DFT results

## ordered Hf0.4Zr0.6S2, 2D sheet, +2.4% in-plane biaxial strain
r²SCAN results
computed band gap: 1.83 eV

## CaHfPd7Hg3 (Pm), keeping the CaHfCu7Hg3 lattice
GGA-PBEsol results
computed band gap: 0.00 eV